DFT results

formula  functional  remark  result
Al0.4375Ga0.5625N/In0.0625Al0.9375N on AlN(0001)  HSE06 with spin–orbit coupling  this method failed a lab check: barrier for holes  E_v(Al0.4375Ga0.5625N) - E_v(In0.0625Al0.9375N) 0.278 eV
β-AlGaO3/β-Al0.75Ga1.25O3 on β-AlGaO3(−201)  a dielectric-dependent hybrid with spin–orbit coupling  this method failed a lab check: barrier for holes  E_v(β-AlGaO3) - E_v(β-Al0.75Ga1.25O3) -0.075 eV